Simulation summary

formula	space group	method	remark	enthalpy of formation [eV per atom]
CoIr₃Ga₁₂	Amm2	MACE-MPA-0 (machine-learned potential)	-	-0.35
AlBP₂	Imm2	r2SCAN meta-GGA	doubtful: it includes the strain energy of another functional's geometry	-0.13
ordered PtSSe₀.₅Te₀.₅	P3m1	DFT-LDA	doubtful: it includes the strain energy of another functional's geometry	-0.41
Ni3P2Cl2	C2/m	optB88-vdW	doubtful: it includes the strain energy of another functional's geometry	-0.48